{"formula": "the reaction Ru(C2H5)(CO)2* → Ru(C2H5)(CO)* + CO* on Ru(10-15)", "xc": "rev-vdW-DF2", "length of the breaking Ru-C bond in the transition state [Å]": 2.14, "abs(ν_imag) at the TS, rigid slab [cm⁻¹]": 40, "net Bader charge of the adsorbate at the transition state [e]": -0.73, "zero-point energy correction to the forward activation energy [eV]": -0.01}
{"formula": "polar orthorhombic (Pca21) ZrO2 with Co on 6.25% of the cation sites and compensating vacancies on 3.12% of the O sites", "case": "stress-free, one quasi-random Zr30Co2O62 cell", "xc": "DFT-HSE06", "remark": "not checked against measurements", "Hill average of the bulk modulus, KH [GPa]": 190, "shear modulus (Voigt–Reuss–Hill average) [GPa]": 93}
{"formula": "amorphous In-Ga-O with In:Ga = 1:1", "case": "O atom (bonded to 2 In and 2 Ga; 2.91 Å from the defect) at interstitial H (charge -1; as a hydroxyl; nearest metals Ga at 2.4 Å, Ga at 2.4 Å, Ga at 2.6 Å, In at 2.9 Å and In at 3.1 Å)", "xc": "DFT-r2SCAN", "remark": "not checked against measurements; a learned potential made the glass; it may ionize in a larger cell; metals trap two of the electrons, and in HSE06 such forms are almost never as stable as charge +1; includes a lasting rearrangement of the glass; without the cell's charged background, about 0.2 eV higher per unit of positive charge; with the core hole its sign may differ", "initial-state ΔBE(O 1s) vs. the O mean in the defect-free film [eV]": -0.33, "defect-induced initial-state shift in the O 1s binding energy of the same atom [eV]": -0.44}
{"formula": "zinc-blende aluminium arsenide", "case": "Co(Al) defect, net spin 2 μB at charge 0 and 3 μB at charge -1", "xc": "DD-r2SCAN", "mass-weighted lattice relaxation ΔQ between the 0 and -1 charge states [amu^½ Å]": 1.40, "largest atomic displacement between the 0 and -1 charge states [Å]": 0.07}
{"formula": "methylated amorphous SiO2 as a model for SiOCH, with 2.8 Si–CH3 nm⁻² and 1.4 OH nm⁻²", "case": "inhibitor layer of octylphosphonic acid (bound by OctPO3H2 + OH* → PC8H18O3* + H2O), 1.45 nm² cell", "xc": "ωB97M-V//r2SCAN+rVV10", "remark": "r2SCAN+rVV10 missed its lab check on layers' densities and losses; another form might fill its gaps; one patch of a glass that a learned potential made; the slab may have a lower form", "ΔE per molecule added, θ = 0 → 0.7 nm⁻² [eV]": -0.79, "ΔE per molecule added, θ = 0.7 → 1.4 nm⁻² [eV]": 0.10}
{"formula": "MoI adsorbed on Mo(110) already carrying 8.0 O adatoms per square nanometre", "case": "1.12 nm² cell", "xc": "rev-vdW-DF2", "remark": "the layer rearranges into a higher form than its reference, and a lower one may exist", "shortest Mo-Mo bond length at the adsorbate/surface interface [Å]": 2.46, "minimum bond length from adsorbed-species iodine to surface molybdenum [Å]": 2.88, "intramolecular Mo–I bond length of the adsorbed species [Å]": 2.73}
{"formula": "gas-phase dissociative electron attachment e⁻ + BMe2(CH2tBu) → BMe2⁻ + CH2tBu", "xc": "ωB97M-V//ωB97X-D3(BJ)", "remark": "not checked against measurements", "0 K thermochemical threshold energy [eV]": 4.26}
{"formula": "glassy InGaZnO4", "case": "O atom (neighbours Zn at 1.95 Å (which has 4 O), Zn at 1.97 Å (4 O), In at 2.14 Å (6 O), In at 2.28 Å (6 O)), defect-free, quenched sample 2, 1 eV broadening, energy scale calibrated to ZnO's measured peak", "xc": "r2SCAN with half a core hole", "remark": "not checked against measurements; a learned potential made the glass", "O K-edge absorption cross section at the 1st of 2 peaks [Mb]": 0.73, "O K-edge absorption cross section at the 2nd of 2 peaks [Mb]": 1.26}